When potassium ad-atom on a single freestanding sheet of 2H-phase WSe$_2$ is calculated with dielectric-dependent range-separated hybrid r²SCAN (remark: depends on the cell's size; such values missed their lab check), the transition level ε(1−/0) measured from the VBM is 2.60 eV, the transition level ε(1−/0) measured down from the CBM is -0.02 eV and the defect level ε(0/-1) with respect to the vacuum level is -3.17 eV.
We ran r²SCAN on a Zn atom (bonded to 4 O; 3.38 Å from the defect) at an O vacancy (charge 0; the missing O was bonded to 3 In; nearest metals In at 1.8 Å, In at 1.9 Å, In at 2.3 Å, Zn at 3.1 Å and Zn at 3.2 Å) in amorphous In-Zn oxide (In:Zn = 1:5) (remark: such values missed their lab check; a learned potential made the glass) and found that its QCC C_Q for Zn-67 is 25.7 MHz and its EFG asymmetry parameter η is 0.36.
When polar orthorhombic (Pca21) Hf0.5Zr0.5O2 with Ga on 6.25% of the cation sites and compensating vacancies on 1.56% of the O sites ((111) film at 0% biaxial strain, one quasi-random Hf15Zr15Ga2O63 cell, uniform polarization reversal with oxygen crossing the cation planes, through Pbcm) is calculated with LDA (remark: not checked against measurements), the ferroelectric switching energy barrier is 138.4 meV per formula unit, the energy difference between the reversed and initial states at fixed dopant positions is 7.2 meV per formula unit and the spontaneous polarisation along c, taken as half the switched charge is 70.4 μC cm⁻².
When Ru3 cluster adsorbed on clean AlN(10$\bar{1}$0) (most stable flat-lying geometry) is calculated with r²SCAN+rVV10 (remark: the flat form isn't level), the shortest Ru-Ru bond length in the cluster is 2.30 Å, the shortest interatomic distance to N in the surface is 2.12 Å, the Q$_{Bader}$ of the cluster is -0.34 e, the μ$_{spin}$(cluster), Hirshfeld is 5.9 μ_B and the cluster–support adhesion energy, E$_{adh}$ (gas-phase cluster fixed in the adsorbed geometry as reference, positive for binding) is 5.90 eV.
We ran HSE06 ΔSCF on r²SCAN+rVV10 geometries on a surface Zn atom (bonded to 4 O; 2.6 Å below the adsorbate-free surface's top heavy atom) beside intact adsorbed HfCl4 on amorphous InGaZnO$_4$ surface with OH at an areal density of 6.9 nm⁻² (at a coverage of 0.86/nm²) (remark: its lab check passed, but had no case like this; one small patch, and a learned potential made the glass; the surface is metastable, as it has a lower form; its calibration, in a metal, may not carry over; a bond of the surface opens) and found that its Zn 2p3/2 core ionization energy (relative to the vacuum level of the surface with no adsorbate, calibrated using one experimental peak) is 1025.83 eV.
When the reaction Ru(CH3)Cp(CO)2* → Ru(CH3)(CO)2* + (Cp)* on Ru(0001) is calculated with harmonic transition-state theory on optB88-vdW//rev-vdW-DF2 (remark: the same calculation in rev-vdW-DF2 missed its lab check on barriers; it probably has a faster way to split; DFT didn't follow the whole path), the log10 k$_{fwd}$ (s⁻¹) at 200 °C is 6.6, the log10 k$_{fwd}$ (s⁻¹) at 300 °C is 7.8, the log10 k$_{fwd}$ (s⁻¹) at 400 °C is 8.7, the log10 of the reverse rate constant in s⁻¹ at 300 °C, per site at unit coverages is -2.0 and the log10 of the reactive sticking probability at 300 °C is 0.0.
We ran HSE06 on CdPd (P4/mmm, tetragonal) (remark: not checked against measurements) and found that its ballistic conductance per unit area across the (001) plane is 0.809 ×10¹⁵ S/m², its ballistic conductance per unit area across the (100) plane is 0.602 ×10¹⁵ S/m², its ballistic conductance per unit area across the (110) plane is 0.511 ×10¹⁵ S/m², its ballistic conductance per unit area across the (101) plane is 0.634 ×10¹⁵ S/m², its ballistic conductance per unit area across the (111) plane is 0.610 ×10¹⁵ S/m² and its direction-averaged specific Sharvin conductance is 0.632 ×10¹⁵ S/m².
We ran rev-vdW-DF2//r²SCAN+rVV10 on the reaction H* + H* → H2(g) (recombinative desorption) at two neighbouring top atoms (Ga-H and Ga-H) on H-covered GaN(0001), with one Si atom in the nearest like top site that isn't bonded to the site (H coverage of 3/4 monolayer, surface supercell of 1.05 nm²) (remark: r2SCAN+rVV10 missed its lab check on barriers) and found that its activation barrier is 1.82 eV and its reverse barrier height with respect to the products in their adsorbed state is 0.07 eV.